AuCuMg2Si2 in F222 | vdW-DF | formation energy per atom: 0.07 eV per atom
AlAs2Ga2P in Cm | PET-OMAD-S (machine-learned potential) | average volume per atom: 21.9 Å³ per atom
Al2InN4Sc in Pm | PBEsol | density ρ: 4.460 g/cm^3 | average nearest-neighbor distance ⟨dNN⟩: 1.944 Å | lattice parameter a: 5.389 Å | b-axis lattice constant: 3.296 Å | c lattice constant: 5.655 Å | interaxial angle β in the conventional cell: 90.06 deg
InNbS4 in R-3m | LDA (remark: without LO-TO splitting) | highest phonon wavenumber at q = 0 (without LO–TO splitting): 379 cm⁻¹